Simulation summary

At the PBE0-D3(BJ) level, the gas-phase reaction Ag(allyl) → Ag + allyl shows a smallest Ag-C interatomic distance to the leaving ligand in the reactant of 2.126 Å, a maximum Ag-C distance to the leaving ligand in the reactant of 3.891 Å, an overall Wiberg-Mayer bond order between the leaving ligand and the rest of the complex of 0.96, a relaxed bond force constant k_relaxed for the bond that dissociates of 138 N/m, a QTAIM charge of the leaving ligand in the reactant of -0.21 e and a ΔE_elec for dissociation into unrelaxed fragments of 162 kJ/mol.

According to PBE0-D3(BJ), the gas-phase reaction Ag(hfac)(vtms) → Ag(hfac) + SiMe3(vinyl) (hfac: hexafluoroacetylacetonato, vtms: vinyltrimethylsilane) has a smallest Ag-C interatomic distance to the leaving ligand in the reactant of 2.209 Å, a maximum Ag-C distance to the leaving ligand in the reactant of 2.212 Å, an overall Wiberg-Mayer bond order between the leaving ligand and the rest of the complex of 0.61, a QTAIM charge of the leaving ligand in the reactant of 0.11 e and a ΔE_elec for dissociation into unrelaxed fragments of 156 kJ/mol.

At the PBE0-D3(BJ) level, the gas-phase reaction Ag(MeCp) → Ag + MeCp shows a smallest Ag-C interatomic distance to the leaving ligand in the reactant of 2.156 Å, a maximum Ag-C distance to the leaving ligand in the reactant of 3.507 Å, an overall Wiberg-Mayer bond order between the leaving ligand and the rest of the complex of 0.90, a relaxed bond force constant k_relaxed for the bond that dissociates of 125 N/m, a QTAIM charge of the leaving ligand in the reactant of -0.33 e and a ΔE_elec for dissociation into unrelaxed fragments of 164 kJ/mol.